Calculated properties

HSEsol predicts that cubic CdO2 (space group Pa-3) has a formation energy of -0.6 eV atom⁻¹.

r²SCAN predicts that RbSn (space group I4₁/acd, No. 142) has a formation energy of -0.4 eV atom⁻¹.